Computed values

Calculations on ZrSnO₄ (zirconium tin oxide) (#65) (temperature: 300, grain: 20) with Boltzmann equation in r2SCAN yield an isotropic average of the lattice thermal conductivity tensor at 300 K (Boltzmann transport, r2SCAN meta-GGA) of 29.49 W/(m K), a lattice contribution to the thermal conductivity along the least conducting axis at 300 K, calculated by solving the BTE with the r²SCAN functional of 23.72 W/(m K), a ratio of maximum to minimum directional lattice thermal conductivity at 300 K from the Boltzmann transport equation with the r2SCAN functional of 1.66, a mean relative phonon linewidth at 300 K (BTE, r2SCAN) of 1.28 %, a coherence fraction κC/(κP + κC) at 300 K from r2SCAN BTE calculations of 1.14 % and a r²SCAN κl,avg at T = 300 K and grain size d = 20 nm of 9.4 W/(m K).